Simulation summary

According to r2SCAN, Ta8Si3B12 (#189) has a modulus of rigidity of 128 GPa and a modulus of elasticity in tension of 328 GPa.